Calculated properties

DFT-LDA predicts that neutral copper in an interstitial position in MgZnCo4S8 [F-43m, cubic] (28-atom cell) (remark: doubtful) has a net μ_spin per cell of 0.001 Bohr magnetons and a maximum site-projected spin moment of 0.000 Bohr magnetons. PBEsol+DMFT gives ScFe5Ga7 [Imm2, orthorhombic] a max. long-lived d moment (PM state) of 1.725 Bohr magnetons and an instantaneous d-shell moment (maximum over sites) of 2.286 Bohr magnetons. r²SCAN+D3(BJ) predicts that Cu2SnCl6 [R3] has an a-axis length of 6.355 Å and a cell length c of 17.65 Å. DFT (PBEsol) gives the (001) surface of DyAlO3 [Pnma] (10.3 Å film) (remark: doubtful) an ionization potential (IP) of 4.7 eV. DFT (PBEsol) predicts that antimony replacing sulfur in 3R β-CuCNS (1 in 8) has a substitution energy of 1.9 eV. HSE06 hybrid DFT gives neutral interstitial oxygen in Sr4TiCoO8 [Cmmm, orthorhombic] (28-atom cell) (remark: doubtful) a net μ_spin per cell of 2 Bohr magnetons. PBEsol+DMFT gives RbCr5S8 [C2/m, monoclinic] a max. long-lived d moment (PM state) of 3.012 Bohr magnetons and an instantaneous d-shell moment (maximum over sites) of 3.241 Bohr magnetons. DFT (PBEsol) gives the (001) surface of CoCu2 [I4/mmm] (11.0 Å film) a magnetic moment per atom of 0.5 Bohr magnetons per atom.